{"formula": "non-crystalline InGaZnO₄", "case": "O atom (neighbours Ga at 1.84 Å (which has 4 O), Ga at 2.09 Å (5 O), Zn at 2.25 Å (5 O), In at 2.25 Å (6 O)), defect-free, quenched sample 1, 1 eV broadening, energy scale calibrated to ZnO's measured peak", "xc": "r2SCAN with a full core hole", "remark": "such values missed their lab check; a learned potential made the glass", "O K-edge absorption onset at a cross section of 0.25 Mb [eV]": 532.17, "intensity-weighted mean energy of the O K-edge absorption (528–548 eV) [eV]": 538.31, "location of the 1st of 2 maxima in the O K-edge absorption cross-section [eV]": 533.6, "O K-edge NEXAFS peak energy (2nd peak out of 2) [eV]": 538.7}
{"formula": "Li–W pair (neutral atoms, isolated)", "case": "lowest electronic state found, relative to the separate atoms", "xc": "scalar-relativistic ωB97M-V", "remark": "not checked against measurements; lacks spin-orbit coupling, which matters here", "interaction potential at an internuclear distance of 0.7 Å [eV]": 122.6, "interaction potential at an internuclear distance of 0.8 Å [eV]": 75.41, "interaction potential at an internuclear distance of 0.9 Å [eV]": 46.93, "interaction potential at an internuclear distance of 1 Å [eV]": 29.38, "interaction potential at an internuclear distance of 1.1 Å [eV]": 18.61, "interaction potential at an internuclear distance of 1.2 Å [eV]": 12.05}
{"formula": "HF adsorbate on monoclinic ZrO₂(001) bearing 7.5 bridging F per nm² from fluorination", "case": "coverage 0.93 per nm², reacted: split into F (on Zr) and H (on O), 1 F-H bond opened", "xc": "r2SCAN+rVV10", "shortest interfacial F-Zr bond, adsorbate F to substrate Zr [Å]": 1.93, "shortest interfacial H-O bond, adsorbate H to substrate O [Å]": 0.97}
{"formula": "pseudomorphic Os overlayer on Ir(111)", "xc": "PBEsol", "remark": "the same calculation in r2SCAN+rVV10 missed its lab check on wetting", "formation energy per atom of monolayer 1 relative to the unstrained bulk metal (negative = wetting) [eV]": 0.38, "differential formation energy per atom of monolayer 2 (reference: unstrained bulk metal) [eV]": -0.13, "differential formation energy per atom of monolayer 3 (reference: unstrained bulk metal) [eV]": 0.00, "change in surface free energy from the first ML at 0 K, with the metal chemical potential set to the bulk metal [J/m^2]": 0.95, "−E_ads per atom for the first monolayer, relative to free atoms (positive = bound) [eV]": 9.08, "energy per atom for the first ML to go subsurface, under the outermost substrate layer [eV]": -0.39}